Crystal; System; Functional; Maximum magnitude of an atomic moment opposed to the main moment, PAW-sphere integrated [μ_B]; Largest local magnetic moment (magnitude, within the PAW sphere) [μ_B]
one S atom on free-standing graphene with a six-atom hole (one ring); at the point of landing; RPBE-D3(0) on r²SCAN+rVV10 geometries; 0.52; 0.52